[PBE+D3(BJ)] Zn2SSe in R3m, neutral Zn vacancy (next to 3 S and 1 Se), 28-atom cell (remark: doubtful): total spin magnetic moment of the cell = 0.323 Bohr magnetons, maximum site-projected spin moment = 0.079 Bohr magnetons
[PBEsol] In3AlP3Sb in R3m, neutral Sb vacancy, 32-atom cell (remark: doubtful): total spin magnetic moment of the cell = 0.494 Bohr magnetons, maximum site-projected spin moment = 0.050 Bohr magnetons
[LDA] In₂PAs in R3m, No. 160, point defect Si_In (next to 4 As), doped with 25% silicon (remark: doubtful): total spin magnetic moment of the cell = 0.001 Bohr magnetons, maximum site-projected spin moment = 0.001 Bohr magnetons
[PBE+D3(BJ)] Cs₂SiF₆ (cesium hexafluorosilicate) in Fm3̄m, No. 225, neutral point defect Cuᵢ, 36-atom simulation cell: total spin magnetic moment of the cell = 1 Bohr magnetons, maximum site-projected spin moment = 0.323 Bohr magnetons
[LDA] CsMnSb in P4/nmm, No. 129, point defect Bi_Sb, on 1 of 8 sublattice sites: total spin magnetic moment of the cell = 0.000 Bohr magnetons, maximum site-projected spin moment = 3.627 Bohr magnetons
[r2SCAN] layered hexagonal aluminum nitride, point defect Mg_Al, on 1 of 16 sublattice sites (remark: doubtful): total spin magnetic moment of the cell = 0.003 Bohr magnetons, maximum site-projected spin moment = 0.000 Bohr magnetons
[PBE] AlBN₂ in Cm, No. 8, neutral point defect V_N (site 3 of 4), (001) biaxial strain ε = -0.5% (indexed on the ordered crystal's axes), 32 atoms per cell: total spin magnetic moment of the cell = 0.999 Bohr magnetons, maximum site-projected spin moment = 0.155 Bohr magnetons
[PBE] NaNCO in R3m, neutral N vacancy, 32-atom cell: total spin magnetic moment of the cell = 0.998 Bohr magnetons, maximum site-projected spin moment = 0.305 Bohr magnetons